IGZO [P2/m], Tc atom occupying a Ga lattice site, Ga and Zn ordered in rows, charge +3, spin 1/2, about Cs symmetry, nucleus: In with 6 O at 2.11 to 2.37 Å, 3.7 Å from the atom with the most spin, mean of 2 alike
functional: hybrid DFT (HSE06)
remark: the isotropic part lacks core polarization
¹¹⁵In isotropic hyperfine constant: 6.07 MHz
axial hyperfine parameter b for indium-115 (with A∥ = a + 2b): 1.01 MHz

bixbyite In2O3 [Ia-3], Ge on In's site next to N on O's site, charge +1, spin 1/2, on the In site with 6 O at a mean 2.18 Å, about C1 symmetry, nucleus: In with 5 O at 2.13 to 2.32 Å and 1 N at 2.25 Å, 2.25 Å from the atom with the most spin
functional: r2SCAN on HSE06 geometries
remark: this charge is never the stable one; the isotropic part lacks core polarization
¹¹⁵In isotropic hyperfine constant: -147 MHz
axial hyperfine parameter b for indium-115 (with A∥ = a + 2b): -3.62 MHz